First-principles data

When the SnPb<sub>4</sub>S<sub>5</sub> (100) surface in I4/m (13.9 Å thick) is calculated with HSE06, the theoretical smallest valence-to-conduction band gap at the same k-point is 0.701 eV.

We ran HSEsol+SOC on the InAuPd (11-20) surface in R-3m (8.8 Å thick) and found that its D(E) averaged from about 0.2 eV below to about 0.2 eV above E<sub>F</sub> is 0.271 states/eV per atom.

When the D019 InTi<sub>3</sub> (10-10) surface in P6<sub>3</sub>/mmc (15.2 Å thick) is calculated with PBEsol, the work function Φ is 4.2 eV.

When Al<sub>8</sub>Nb<sub>3</sub>Ti in Cm is calculated with PBEsol, the V/N is 16 Å³ per atom.

We ran r2SCAN on the AgAuZr<sub>4</sub> (110) surface in P4/mmm (9.2 Å thick) and found that its work function Φ is 3.8 eV.

When the (100) surface of PdAu2Zn6 in C2/m (12.5 Å film) is calculated with r2SCAN, the D(E) averaged from about 0.2 eV below to about 0.2 eV above E<sub>F</sub> is 0.315 states/eV per atom.

We ran r2SCAN on a neutral vacant Al site (site 1 of 6) in Al<sub>6</sub>NiIrRu<sub>4</sub> in P4mm (48-atom simulation cell, with respect to the elemental phases) and found that its E<sub>f</sub> is 4.5 eV.

When Ge substituting for Al (site 2 of 7) in Al<sub>7</sub>Cu<sub>3</sub>Ni<sub>4</sub> in Amm2 (doped with 14.3% germanium) is calculated with r2SCAN+rVV10, the D(E) averaged from about 0.4 eV below to about 0.4 eV above E<sub>F</sub> is 0.273 states/eV per atom.